First-principles data

When GaAl2As2Sb [P3m1] is calculated with PET-OMat-S+D3(BJ) (machine-learned potential), the Hill shear modulus is 34.34 GPa, the VRH-averaged elastic modulus E is 87.01 GPa, the elastic stiffness constant C11 is 111.8 GPa, the elastic stiffness constant C12 is 38.46 GPa, the elastic stiffness constant C13 is 33.70 GPa and the elastic stiffness constant C33 is 124.8 GPa.
When the (110) surface of AlSb [F-43m] (10.9 Å film) is calculated with DFT-PBE, the conduction band minimum below the vacuum level is 4.26 eV. Experiment gives it an electron affinity of 3.6 eV (single crystal, (110) face, 300 K).
When Ge(Si) (site 1 of 2) in ordered Mg0.5Zn0.5SiO3 [R3] (site fraction 1/8) is calculated with DFT (LDA), the cell parameter a is 4.746 Å, the unit-cell edge length c is 13.56 Å, the average distance from the impurity site to the 6 nearest atoms is 1.884 Å and the change in average atomic volume is 1.263 %.
When the (001) facet of cubic ScN (d_slab = 13.5 Å) is calculated with DFT-PBE, the avg. NN distance rNN is 2.216 Å, the film thickness measured between the outermost atomic centers is 11.20 Å and the shortest interatomic distance is 2.184 Å.
When Cd(In) in gold indium telluride AuInTe2 [P3m1] (site fraction 1/9) is calculated with DFT-PBEsol, the cell parameter a is 4.520 Å, the unit-cell edge length c is 7.384 Å, the average distance from the impurity site to the 4 nearest atoms is 2.857 Å and the change in average atomic volume is -0.548 %.
We ran RPBE on the (110) facet of diamond-cubic Ge [Fd-3m] (H-terminated 4.0 Å slab) and found that its ionization potential (IP) is 4.93 eV.
When Al(Ge) in lanthanum gold germanide LaAuGe [P63mc] (25% Al substitution) is calculated with LDA (VWN), the mean density of states in a window of roughly ±0.4 eV centred on EF is 0.567 states/eV per atom.
We ran PBE+D3(BJ) on an isolated sheet of ordered InSe0.625S0.375 [Cm] (2-layer slab) and found that its direction-averaged hole mass mh (harmonic mean) is 4.350 m_0.